## Ga4PNSb2 [I-4]
LDA results
density: 5.792 g/cm^3
average nearest-neighbor distance: 2.184 Å
cell parameter a: 5.527 Å
c lattice constant: 10.65 Å
mean N-site bond distance (CN = 4): 1.978 Å